DFT results

formula & experiment & functional & remark & result \\
\hline
C2/c Ba2ZnO3(010) on P-4m2 InGaAs2(100) [zincblende (110)] & - & r2SCAN+rVV10 & - & work of separation per unit area 0.56 J m⁻²; shortest interfacial contact distance 2.08 Å; interfacial dipole -2.13 eV \\
cubic cadmium telluride (110) covered by α-Pt$_{2}$Si(112) & - & r2SCAN+rVV10 & this method failed a lab check: work of separation & work of separation per unit area 1.09 J m⁻² \\
Ni(001) on ZnF2(110) (rutile structure) & - & r2SCAN+rVV10 & this method failed a lab check: a work of adhesion's change between two substrates & interface separation energy 1.05 J m⁻²; work of adhesion W$_{ad}$ (at most 2γ_metal) 1.05 J m⁻²; contact angle θ 130 degrees \\
bcc tungsten(110) covered by tetragonal tantalum dioxide (110) & - & r2SCAN+rVV10 & - & work of separation per unit area 2.97 J m⁻²; shortest interfacial contact distance 2.00 Å; work function difference (film minus the substrate) -1.12 eV \\
P42/mnm RuIn3(101) on P42/mnm SnO2(110) & - & r2SCAN+rVV10 & - & work of separation per unit area 1.51 J m⁻²; shortest interfacial contact distance 2.20 Å; interfacial dipole -1.93 eV \\
interface between niobium(110) and orthorhombic perovskite-structured calcium titanate (001) & - & r2SCAN+rVV10 & - & vertical distance across the interface 1.46 Å \\
Ni$_{3}$Co on an a-SiO$_{2}$ substrate & - & r2SCAN meta-GGA & a learned potential made the glass & effective work function 4.397 eV; work function of the metal surface exposed by separating the interface 4.451 eV; unrelaxed work of separation 0.901 J m⁻² \\
F-43m GaAs(110) on Fd-3m Ge(110) & the interface of Ge with GaAs: conduction band offset = 0.268 eV (GaAs's edge is the higher, 300 K) & r2SCAN+rVV10 with HSE06 band edges & this method missed its lab check & conduction band discontinuity ΔE$_{c}$ (positive if higher in the film) 0.06 eV \\
Sc3RuC4 on Ge(110) & - & r2SCAN with HSE06 band edges & this method failed its lab check & electron Schottky barrier 0.47 eV; hole Schottky barrier 0.18 eV \\
indium phosphide channel with an a-Al$_{0.5}$Ta$_{0.5}$O$_{1.45}$N$_{0.36}$ dielectric & - & dielectric-dependent PBE0 & a learned potential made the glass; this method failed its lab check & calculated dielectric film band gap (E$_{g}$) 4.769 eV \\
cubic ceria(110)/cubic strontium titanate (110) heterojunction & - & r2SCAN+rVV10 with HSE06 band edges & - & valence band discontinuity ΔE$_{v}$ (positive if higher in the film) -0.01 eV; conduction band discontinuity ΔE$_{c}$ (positive if higher in the film) 0.13 eV \\
cubic cadmium sulfide (100) covered by cubic neodymium monoselenide (100) & - & r2SCAN+rVV10 & this method failed a lab check: work of separation & work of separation per unit area 1.44 J m⁻² \\
rhombohedral yttrium oxyfluoride (0001) covered by cubic gallium phosphide (111)B & - & r2SCAN+rVV10 & - & work of separation per unit area 0.50 J m⁻²; shortest interfacial contact distance 1.92 Å; interfacial dipole 0.66 eV \\
pentatitanium trisilicide contact to silicon(111), with In segregation & - & r2SCAN with HSE06 band edges & this method failed its lab check & electron Schottky barrier 0.35 eV; hole Schottky barrier 0.77 eV \\
β-Ga$_{2}$O$_{3}$/β-Ga$_{1.75}$Al$_{0.25}$O$_{3}$, (001) orientation, at the in-plane lattice constant of β-AlGaO$_{3}$ & - & a dielectric-dependent hybrid + SOC & this method failed a lab check: barrier for holes & valence band discontinuity ΔE$_{v}$ (positive if higher in the first layer) -0.002 eV \\
orthorhombic gadolinium aluminate (110) covered by MAX-phase V$_{2}$GaC(0001) & - & r2SCAN+rVV10 & this method failed a lab check: work of separation & work of separation per unit area 1.99 J m⁻² \\